Simulation summary

Q: What does hybrid DFT (HSE06) give for P_C-B_C in 4H-silicon carbide (4H polytype, charge +1, spin 1/2, on the quasi-cubic site of C and the quasi-cubic site of C, about C1 symmetry, nucleus: Si with 4 C at 1.88 to 1.90 Å, 4.76 Å from the atom with the most spin) (remark: the isotropic part lacks core polarization)?
A: The isotropic HFCC of ²⁹Si is -6.02 MHz and the ²⁹Si anisotropic hyperfine parameter b (with A∥ = a + 2b) is -3.11 MHz.